PBEsol predicts that scheelite SrWO4 in I41/a (-1.5% uniaxial strain along [110]) has an elastic strain energy of 1.124 meV/atom and a σ (uniaxial, tension positive) of -1.483 GPa.

r²SCAN gives ZrScRu in Pmmm a cell volume per atom of 19 Å3/atom.

PET-OMat-S (machine-learned potential) gives Hf2GaN in R-3m (-1% uniaxial strain along [11-20]) a cell volume per atom of 16 Å3/atom.

PBEsol predicts that PtIrCoTi in P4_222 has a net magnetic moment μ of 0.4 μ_B/atom.

PET-OMat-S (machine-learned potential) predicts that Cu3TeSe3Br in R3m has a heat of formation of -0.2 eV atom⁻¹.

r²SCAN predicts that BaSrTiSe4 in P21/m has a me* of 1.37 m_e.

PBEsol gives CoNb2 in P-3m1 ((0001) in-plane biaxial strain of -1%) a density of states within about 0.2 eV of the Fermi energy of 0.895 states/eV per atom, a spin polarization near the Fermi level of 27.45 %, a largest atomic spin magnetic moment of 0.925 μ_B, an E_MAE (easy axis > 0) of 0.021 meV/atom, a magnetocrystalline anisotropy constant K (K > 0 for an easy axis) of 0.229 MJ/m³ and an orbital moment of the most magnetic element of 0.049 μ_B.

AM05 predicts that Zn4AuLi3Pd4Ba4 in R3m (remark: doubtful: it includes the strain energy of another functional's geometry) has a heat of formation of -0.4 eV atom⁻¹.